Ta2O5 [Pmmn] by HSE06 -> theoretical band gap 3.85 eV [experimental value: Ta2O5 (phase not stated): band gap 4.2 eV (300 K)]
Mg2Ga2S5 [P-3m1] by HSE06 -> theoretical band gap 2.37 eV